DFT results

crystal & symmetry & system & functional & remark & result & expt. \\
\hline
GeSi3 & Pmma, #51 & P incorporated on the Si sublattice (P_Si) (site 3 of 3), on 1 of 24 sublattice sites & DFT (PBEsol) & doubtful & substitution energy E_sub 0.2 eV & - \\
BP & P63/mmc & sheet, 2 layers & DFT (r2SCAN) & - & theoretical E_g 0.6 eV & bulk BP (adamantine, F-43m): band gap = 2.0 eV (300 K) \\
TaSiC2(10-10) surface & P63mc, #186 & 13.9 Å slab & DFT (PBE) & - & E_vac − E_F 4.0 eV & - \\
Cs2SnBrClI4 & I4mm, #107 & - & SevenNet-l3i5+D3(BJ) (machine-learned potential) & - & highest phonon frequency at q = 0 for the cell used in the calculation 242.0 cm⁻¹; mixing enthalpy with respect to I4/mmm Cs2SnBr2I4 and I4/mmm Cs2SnCl2I4 -0.057 meV/atom & - \\
O3-NaFeO2 & - & P incorporated on the O sublattice (P_O), on 1 of 14 sublattice sites & DFT (PBE) & not the ground state; doubtful & DOS near E_F (about ±0.4 eV) 0.405 states/eV per atom; near-E_F spin polarization -43.01 %; net spin magnetic moment per cell 29.99 Bohr magnetons & - \\
Ru2CoPtAl4(110) surface & P4/mmm, #123 & 10.5 Å slab & DFT (PBEsol) & - & E_vac − E_F 4.9 eV & - \\
ZrGa2 & Cmmm & Zn substituting for Ga (site 2 of 3), 4.17% Zn & DFT (PBE) & - & DOS near E_F (about ±0.4 eV) 0.381 states/eV per atom & - \\
TiO2(10-11) surface & P6222, #180 & 3.9 Å slab & DFT (r2SCAN) & - & E_vac − E_VBM 7.8 eV & TiO2 (phase not stated): ionisation energy = 7.3 eV \\